First-principles data

ZnPdSrGe2 [I-4m2], neutral zinc-on-palladium antisite defect, 25-atom cell, from the pure elements | SevenNet-l3i5 (machine-learned potential) | ΔEf 0.72 eV
Cu3PdLa2As4 [P-4m2], neutral oxygen at an interstitial site, 30-atom cell, from the pure elements | HSE06 hybrid DFT (remark: doubtful: it includes the strain energy of another functional's geometry) | ΔEf -1.52 eV
Ga2Al2P3As [C2], neutral Ga vacancy, 32-atom cell, from the pure elements | r2SCAN meta-GGA (remark: doubtful: it includes the strain energy of another functional's geometry) | ΔEf 4.68 eV
Mg3ZrIr4 [P4/mmm], neutral Mg vacancy (site 3 of 3), 32-atom cell, from the pure elements | DFT (PBEsol) | ΔEf 3.55 eV
Cd2Pb2S3Te [P1], neutral cadmium-on-lead antisite defect (next to 5 S and 1 Te), 32-atom cell, from the pure elements | r2SCAN meta-GGA | ΔEf 0.00 eV
Mg3CdZn2O6 [C222], neutral Zn vacancy, 48-atom cell, from the pure elements | r2SCAN+D3(BJ)-ATM (remark: doubtful: it includes the strain energy of another functional's geometry) | ΔEf 6.68 eV
Sc6GeSe2S3 [C2/m], neutral Se vacancy, 36-atom cell, from the pure elements | r2SCAN meta-GGA | ΔEf 4.04 eV
Mg5CaSe6 [C2/m], neutral vacant selenium site (site 1 of 2), 36-atom cell, from the pure elements | r2SCAN+SOC (remark: doubtful: it includes the strain energy of another functional's geometry) | ΔEf 4.62 eV
Rh2RuYC [P4/mmm], neutral vacant yttrium site, 30-atom cell, from the pure elements | r2SCAN meta-GGA | ΔEf 5.34 eV
ZnLaSi [P6_3/mmc], neutral vacant lanthanum site, 24-atom cell, from the pure elements | r2SCAN meta-GGA | ΔEf 4.15 eV
Sn4Pt3RhCa2 [P-4m2], neutral platinum-on-tin antisite defect (site 2 of 3), 30-atom cell, from the pure elements | rev-vdW-DF2 (remark: doubtful: it includes the strain energy of another functional's geometry) | ΔEf 0.12 eV
Sn2CdS3 [Imm2], neutral vacant cadmium site, 30-atom cell, from the pure elements | DFT-LDA (remark: doubtful: it includes the strain energy of another functional's geometry) | ΔEf 1.72 eV
ordered Ge1.5Si5.5C [P1], neutral vacant silicon site (site 9 of 11), 32-atom cell, from the pure elements | SevenNet-0 (machine-learned potential) | ΔEf 0.73 eV
Ta5HfC6 [P-3m1], neutral vacant tantalum site (site 2 of 3), 48-atom cell, from the pure elements | r2SCAN meta-GGA | ΔEf 4.06 eV
Sr2Cu6As5 [I4/mmm], neutral Cu vacancy (4-fold site), 26-atom cell, from the pure elements | PET-MAD-S 1.6 (machine-learned potential) | ΔEf 0.05 eV
Pt4YCa3 [I4/mmm], neutral vacant calcium site (8-fold site), 32-atom cell, from the pure elements | r2SCAN+SOC (remark: doubtful: it includes the strain energy of another functional's geometry) | ΔEf 3.34 eV